Calculated properties

formula; case; method; remark; log10(k_rev/s⁻¹) at 300 °C, per site at unit coverages
the reaction Ru(tmm)(CO)2* → Ru(CO)2* + tmm* on Ru(0001); tmm: trimethylenemethane; harmonic transition-state theory on rev-vdW-DF2; "this method missed its lab check on barriers; a ligand is bound by another atom than usual; the saddle has no imaginary mode on a rigid slab"; 5.0